diamond cubic silicon in Fd-3m, No. 227, carbon at an interstitial site complexed with substitutional gold, charge -2, spin 1/2, about Cs symmetry | DD-PBE0 on HSE06 geometries (remark: another electronic state than HSE06's) | combined contribution of all gold atoms to the net spin magnetisation: 0.10 electrons | combined contribution of all carbon atoms to the net spin magnetisation: 0.14 electrons | combined contribution of all silicon atoms to the net spin magnetisation: 0.76 electrons